compound; system; method; remark; result
gas-phase abstraction Rh(EtCp)(CO)2 + Cl → Rh(cyclo[C(CH2CH2)CHCHCHCH])(CO)2 + HCl; -; transition-state theory with Eckart tunneling on ωB97M-V//ωB97X-D3(BJ); "not checked against measurements; the pair may be trapped as a complex"; "log10 of the ratio of reaction rate to collision rate at 100 °C in the high-pressure limit -1.4; log10 of the ratio of reaction rate to collision rate at 200 °C in the high-pressure limit -1.7; log10 of the ratio of reaction rate to collision rate at 300 °C in the high-pressure limit -1.9; log10 of the ratio of reaction rate to collision rate at 400 °C in the high-pressure limit -2.0"
gas-phase addition WOF4 + SiCl(CH3)3 → W(Si(CH3)3(O))ClF4; -; transition-state theory with Eckart tunneling on ωB97M-V//ωB97X-D3(BJ); "not checked against measurements; may be far slower at low pressure"; "log10 of the ratio of reaction rate to collision rate at 100 °C in the high-pressure limit -17.5; log10 of the ratio of reaction rate to collision rate at 200 °C in the high-pressure limit -15.0; log10 of the ratio of reaction rate to collision rate at 300 °C in the high-pressure limit -13.4; log10 of the ratio of reaction rate to collision rate at 400 °C in the high-pressure limit -12.3"
gas-phase abstraction Rh(C2H4)2(acac) + F → Rh(CH3C(O)CHC(CH2)O)(C2H4)2 + HF; acac: acetylacetonate; transition-state theory with Eckart tunneling on ωB97M-V//ωB97X-D3(BJ); "not checked against measurements; in ωB97M-V at 300 °C it's limited by collisions, so only an upper bound; overstated, as the saddle lies below the reactants"; "log10 of the ratio of reaction rate to collision rate at 100 °C in the high-pressure limit 0.0; log10 of the ratio of reaction rate to collision rate at 200 °C in the high-pressure limit 0.0; log10 of the ratio of reaction rate to collision rate at 300 °C in the high-pressure limit 0.0; log10 of the ratio of reaction rate to collision rate at 400 °C in the high-pressure limit 0.0"
gas-phase protolysis Pt(CH3)3Cp + HI → Pt(CH3)2CpI + CH4; -; transition-state theory with Eckart tunneling on ωB97M-V//ωB97X-D3(BJ); this method missed its lab check on rates; "log10 of the ratio of reaction rate to collision rate at 100 °C in the high-pressure limit -18.2; log10 of the ratio of reaction rate to collision rate at 200 °C in the high-pressure limit -15.4; log10 of the ratio of reaction rate to collision rate at 300 °C in the high-pressure limit -13.6; log10 of the ratio of reaction rate to collision rate at 400 °C in the high-pressure limit -12.2"
gas-phase ligand exchange between W(CH3)6 and AlH3 to form WH(CH3)5 and AlH2(CH3); -; transition-state theory with Eckart tunneling on ωB97M-V//ωB97X-D3(BJ) (ωB97X-V for some structures); "not checked against measurements; overstated, as the saddle lies below the reactants"; "log10 of the ratio of reaction rate to collision rate at 100 °C in the high-pressure limit -1.9; log10 of the ratio of reaction rate to collision rate at 200 °C in the high-pressure limit -2.4; log10 of the ratio of reaction rate to collision rate at 300 °C in the high-pressure limit -2.7; log10 of the ratio of reaction rate to collision rate at 400 °C in the high-pressure limit -2.9"
gas-phase abstraction Mo((CH3)3CN)2Cl2 + H → Mo((CH3)3CN)2Cl + HCl; -; transition-state theory with Eckart tunneling on ωB97M-V//ωB97X-D3(BJ); "not checked against measurements; overstated, as the saddle lies below the reactants"; "log10 of the ratio of reaction rate to collision rate at 100 °C in the high-pressure limit -1.0; log10 of the ratio of reaction rate to collision rate at 200 °C in the high-pressure limit -1.3; log10 of the ratio of reaction rate to collision rate at 300 °C in the high-pressure limit -1.5; log10 of the ratio of reaction rate to collision rate at 400 °C in the high-pressure limit -1.6"
the gas-phase oxidative addition PtCl2(CO)2 + Cl2 → PtCl4(CO)2; -; transition-state theory with Eckart tunneling on ωB97M-V//ωB97X-D3(BJ); "this method missed its lab check on rates; spin-contaminated; may be far slower at low pressure"; "log10 of the ratio of reaction rate to collision rate at 100 °C in the high-pressure limit -33.6; log10 of the ratio of reaction rate to collision rate at 200 °C in the high-pressure limit -27.4; log10 of the ratio of reaction rate to collision rate at 300 °C in the high-pressure limit -23.3; log10 of the ratio of reaction rate to collision rate at 400 °C in the high-pressure limit -20.4"
homogeneous gas-phase protolytic reaction between ReF6 and H2O2 producing Re(OOH)F5 and HF; -; transition-state theory with Eckart tunneling on ωB97M-V//ωB97X-D3(BJ); "this method missed its lab check on rates; strong spin-orbit coupling is left out"; "log10 of the ratio of reaction rate to collision rate at 100 °C in the high-pressure limit -13.3; log10 of the ratio of reaction rate to collision rate at 200 °C in the high-pressure limit -11.5; log10 of the ratio of reaction rate to collision rate at 300 °C in the high-pressure limit -10.4; log10 of the ratio of reaction rate to collision rate at 400 °C in the high-pressure limit -9.5"
homogeneous gas-phase protolytic reaction between SiH2F2 and H2 producing SiH3F and HF; -; transition-state theory with Eckart tunneling on ωB97M-V//ωB97X-D3(BJ); this method missed its lab check on rates; "log10 of the ratio of reaction rate to collision rate at 100 °C in the high-pressure limit -36.9; log10 of the ratio of reaction rate to collision rate at 200 °C in the high-pressure limit -29.8; log10 of the ratio of reaction rate to collision rate at 300 °C in the high-pressure limit -25.2; log10 of the ratio of reaction rate to collision rate at 400 °C in the high-pressure limit -21.9"
insertion reaction Si(CH3)4 + SiCl2 → CH3Si(CH3)2SiCl2CH3 in the gas phase; -; transition-state theory with Eckart tunneling on ωB97M-V//ωB97X-D3(BJ); "this method missed its lab check on rates; may be far slower at low pressure"; "log10 of the ratio of reaction rate to collision rate at 100 °C in the high-pressure limit -21.5; log10 of the ratio of reaction rate to collision rate at 200 °C in the high-pressure limit -18.1; log10 of the ratio of reaction rate to collision rate at 300 °C in the high-pressure limit -15.9; log10 of the ratio of reaction rate to collision rate at 400 °C in the high-pressure limit -14.4"
the gas-phase protolysis Hf(CH3O)3F + CH3OH → Hf(CH3O)4 + HF; -; transition-state theory with Eckart tunneling on ωB97M-V//ωB97X-D3(BJ); "this method missed its lab check on rates; in ωB97M-V at 300 °C it's limited by the products' separation, so only an upper bound"; "log10 of the ratio of reaction rate to collision rate at 100 °C in the high-pressure limit -8.0; log10 of the ratio of reaction rate to collision rate at 200 °C in the high-pressure limit -6.7; log10 of the ratio of reaction rate to collision rate at 300 °C in the high-pressure limit -6.0; log10 of the ratio of reaction rate to collision rate at 400 °C in the high-pressure limit -5.6"
gas-phase reaction Mo(N(CH3)2)4 + Si2H6 → MoH(N(CH3)2)3 + CH3N(CH3)SiH2SiH3; -; transition-state theory with Eckart tunneling on ωB97M-V//ωB97X-D3(BJ); "not checked against measurements; needs a change of spin, so may be far slower"; "log10 of the fraction of collisions leading to reaction at 100 °C (singlet path, high-pressure limit) -9.2; log10 of the fraction of collisions leading to reaction at 200 °C (singlet path, high-pressure limit) -8.5; log10 of the fraction of collisions leading to reaction at 300 °C (singlet path, high-pressure limit) -8.1; log10 of the fraction of collisions leading to reaction at 400 °C (singlet path, high-pressure limit) -7.7"
gas-phase protolysis Ru(CH3)Cp(CO)2 + HCl → Ru(CH3)Cl(CO)2 + CpH; -; transition-state theory with Eckart tunneling on ωB97M-V//ωB97X-D3(BJ) (ωB97X-V for some structures); "this method missed its lab check on rates; part of the path wasn't followed, so the barrier may be higher"; "log10 of the ratio of reaction rate to collision rate at 100 °C in the high-pressure limit -22.0; log10 of the ratio of reaction rate to collision rate at 200 °C in the high-pressure limit -18.1; log10 of the ratio of reaction rate to collision rate at 300 °C in the high-pressure limit -15.5; log10 of the ratio of reaction rate to collision rate at 400 °C in the high-pressure limit -13.7"
gas-phase insertion Si(CH3)3(N(CH3)2) + SiHCl → CH3N(CH3)Si(CH3)2SiHClCH3; -; transition-state theory with Eckart tunneling on ωB97M-V//ωB97X-D3(BJ); "this method missed its lab check on rates; may be far slower at low pressure"; "log10 of the ratio of reaction rate to collision rate at 100 °C in the high-pressure limit -14.5; log10 of the ratio of reaction rate to collision rate at 200 °C in the high-pressure limit -12.9; log10 of the ratio of reaction rate to collision rate at 300 °C in the high-pressure limit -11.8; log10 of the ratio of reaction rate to collision rate at 400 °C in the high-pressure limit -11.0"
vapor-phase HF addition to MoO2Br2 producing MoO(OH)Br2F; -; transition-state theory with Eckart tunneling on ωB97M-V//ωB97X-D3(BJ); "not checked against measurements; may be far slower at low pressure"; "log10 of the ratio of reaction rate to collision rate at 100 °C in the high-pressure limit -12.3; log10 of the ratio of reaction rate to collision rate at 200 °C in the high-pressure limit -10.7; log10 of the ratio of reaction rate to collision rate at 300 °C in the high-pressure limit -9.6; log10 of the ratio of reaction rate to collision rate at 400 °C in the high-pressure limit -8.8"
gas-phase abstraction WH2Cp2 + F → WHCp2 + HF; -; transition-state theory with Eckart tunneling on ωB97M-V//ωB97X-D3(BJ); "not checked against measurements; in ωB97M-V at 300 °C it's limited by collisions, so only an upper bound; overstated, as the saddle lies below the reactants; strong spin-orbit coupling is left out"; "log10 of the ratio of reaction rate to collision rate at 100 °C in the high-pressure limit 0.0; log10 of the ratio of reaction rate to collision rate at 200 °C in the high-pressure limit 0.0; log10 of the ratio of reaction rate to collision rate at 300 °C in the high-pressure limit 0.0; log10 of the ratio of reaction rate to collision rate at 400 °C in the high-pressure limit 0.0"